Computed values

Bi2O2Se in I4/mmm, neutral O vacancy, 25-atom cell / PBEsol / mean outward NN displacement Δr around the defect -0.032 Å / maximum displacement of a host atom from its unrelaxed position 0.036 Å
tetragonal NiCoSi₄ in P4/mmm, neutral nickel vacancy (V_{Ni}), 24 atoms per supercell / PBEsol / mean outward NN displacement Δr around the defect -0.060 Å / maximum displacement of a host atom from its unrelaxed position 0.061 Å
open-framework Si (Si24) in Cmcm, neutral Si vacancy (site 2 of 3), 36-atom cell / r²SCAN / mean outward NN displacement Δr around the defect -0.080 Å / maximum displacement of a host atom from its unrelaxed position 0.133 Å
Cd2SeS in P-4m2, neutral Cd vacancy (next to 4 Se), 24-atom cell / PBEsol / mean outward NN displacement Δr around the defect -0.257 Å / maximum displacement of a host atom from its unrelaxed position 0.270 Å
monoclinic TiZrHf₂O₈ in Pm, neutral oxygen vacancy (V_{O}) (next to 1 Hf, 3 O and 2 Ti), 24 atoms per supercell / PBEsol / mean outward NN displacement Δr around the defect -0.032 Å / maximum displacement of a host atom from its unrelaxed position 0.157 Å
rhombohedral ZnHgS₂ in R3m, neutral sulfur on the mercury site (S_{Hg}), 28 atoms per supercell / PBE / mean outward NN displacement Δr around the defect -0.060 Å / maximum displacement of a host atom from its unrelaxed position 0.266 Å
trigonal GaInN₂ in P3m1, neutral nitrogen vacancy (V_{N}) (next to 1 Ga and 3 In), 36 atoms per supercell / PBEsol / mean outward NN displacement Δr around the defect -0.081 Å / maximum displacement of a host atom from its unrelaxed position 0.166 Å
rhombohedral GaCo₄Mn₂Si in R3̄m, neutral manganese on the silicon site (Mn_{Si}), 32 atoms per supercell / PBEsol / mean outward NN displacement Δr around the defect 0.019 Å / maximum displacement of a host atom from its unrelaxed position 0.026 Å
tetragonal Cu₂SrSb₂ in P4/nmm, neutral copper vacancy (V_{Cu}) (5-fold site), 30 atoms per supercell / PBE / mean outward NN displacement Δr around the defect -0.070 Å / maximum displacement of a host atom from its unrelaxed position 0.187 Å
GeSi3 in P3m1, neutral Si vacancy (next to 1 Ge and 3 Si), under -1.5% of biaxial strain in the (0001) plane, 36-atom cell / PBE / mean outward NN displacement Δr around the defect -0.205 Å / maximum displacement of a host atom from its unrelaxed position 0.421 Å
monoclinic Cd₂SeTe in P2, neutral tellurium on the selenium site (Te_{Se}) (site 2 of 2), 24 atoms per supercell / r²SCAN / mean outward NN displacement Δr around the defect 0.127 Å / maximum displacement of a host atom from its unrelaxed position 0.138 Å
layered LCO, neutral cobalt vacancy (V_{Co}), 28 atoms per supercell / r²SCAN / mean outward NN displacement Δr around the defect 0.165 Å / maximum displacement of a host atom from its unrelaxed position 0.179 Å
orthorhombic PtCs₂Cl₃F₃ in Fmm2, neutral platinum vacancy (V_{Pt}), 36 atoms per supercell / r²SCAN (remark: doubtful: the cell's symmetry or starting geometry may have kept it from a lower structure) / mean outward NN displacement Δr around the defect 0.046 Å / maximum displacement of a host atom from its unrelaxed position 1.855 Å
trigonal Pt₂Ge in P31m, neutral platinum vacancy (V_{Pt}) (10-fold site), 27 atoms per supercell / PBEsol / mean outward NN displacement Δr around the defect -0.119 Å / maximum displacement of a host atom from its unrelaxed position 0.246 Å
Sc3InN4 in R-3m, neutral In vacancy, 32-atom cell / PBEsol / mean outward NN displacement Δr around the defect 0.098 Å / maximum displacement of a host atom from its unrelaxed position 0.102 Å
rhombohedral In₄P₃As in R3m, neutral phosphorus vacancy (V_{P}) (site 1 of 3), 32 atoms per supercell / PBE / mean outward NN displacement Δr around the defect -0.147 Å / maximum displacement of a host atom from its unrelaxed position 0.575 Å